Simulation summary

Q: What does r²SCAN molecular dynamics give for the recoil ejection of F from the surface of initially bare cubic TaN(100), then modified (N replaced by 3 F: 2.6 per nm²) (outermost F coordinated to 1 Ta of the surface, one run after a 6.487 eV kick straight out along the normal, lateral cell area 0.77 nm², 0 K) (remark: the fragment may still share charge with the slab where its flight was stopped)?
A: The magnetisation integrated within the F's atomic spheres at t = 6.93 fs is 0.00 μB, the magnetisation integrated within the F's atomic spheres at t = 15.22 fs is 0.01 μB, the magnetisation integrated within the F's atomic spheres at t = 23.66 fs is 0.14 μB, the magnetisation integrated within the F's atomic spheres at t = 35.86 fs is 0.33 μB and the magnetisation integrated within the F's atomic spheres at t = 49.9 fs is 0.44 μB.

Task: estimate the r²SCAN molecular dynamics result for the recoil ejection of F from the surface of F-modified MgO(100) (O → 2 F, 0.7 per nm²), initially bare (F sitting 1.86 Å below the top atom, 5-fold coordinated to substrate Mg, one run after a 15.3 eV kick straight out along the normal, lateral cell area 1.41 nm², 0 K).
Answer: magnetisation integrated within the F's atomic spheres at t = 4.37 fs 0.00 μB, magnetisation integrated within the F's atomic spheres at t = 9.06 fs 0.00 μB, magnetisation integrated within the F's atomic spheres at t = 13.37 fs 0.00 μB, magnetisation integrated within the F's atomic spheres at t = 19.73 fs 0.00 μB, magnetisation integrated within the F's atomic spheres at t = 25.43 fs 0.00 μB and magnetisation integrated within the F's atomic spheres at t = 32.48 fs 0.00 μB